DFT results

An H atom (neighbours Ga at 1.59 Å (which has 3 O), Zn at 1.88 Å (4 O); nearest O at 2.59 and 2.79 Å) at an O vacancy holding one H (charge -1; as H on metal; the missing O was bonded to 1 In, 1 Ga and 1 Zn; nearest metals Ga at 1.8 Å, Zn at 2.1 Å, In at 2.6 Å, Zn at 2.7 Å and Zn at 3.3 Å) in amorphous InGaZnO4 was studied in r2SCAN (remark: such values missed their lab check, which had only other elements; a learned potential made the glass; it may ionize in a larger cell; metals trap two of the electrons, and in HSE06 such forms are almost never as stable as charge +1; includes a lasting rearrangement of the glass), where its quadrupolar coupling C_Q(²H) equals 0.074 MHz and its EFG asymmetry parameter η equals 0.26.